| crystal | system | functional | remark | minimum log10 ratio of the uptake rate on Mo(110) to that on SiO2 at 250 °C | minimum log10 ratio of the uptake rate on Mo(110) to that on SiO2 at 400 °C | minimum log10 ratio of the uptake rate on Mo(110) to that on SiO2 at 550 °C | upper limit of log10(R_Mo(110)/R_SiO2) for uptake at 250 °C | upper limit of log10(R_Mo(110)/R_SiO2) for uptake at 400 °C | upper limit of log10(R_Mo(110)/R_SiO2) for uptake at 550 °C |
|---|---|---|---|---|---|---|---|---|---|
| bare molybdenum(110) versus amorphous SiO2, OH coverage 4.1 nm⁻² | initial uptake of MoOF4 after the inhibitor acetylacetone (enol) (100 Pa; a full layer wherever it stays), precursor pressure of 10 Pa | transition-state theory on r2SCAN+rVV10 (no better than guessing on published processes) | this method missed its lab check on sticking probabilities; first steps on ideal surfaces, not a film's selectivity; one patch of a glass that a learned potential made; the limits are for a further step that takes 1 s or no time; the slab has a lower form; this approach missed its lab check on selectivity; uptake on Mo(110) is rough | -6.0 | -7.8 | -8.8 | 0.0 | -0.4 | -0.2 |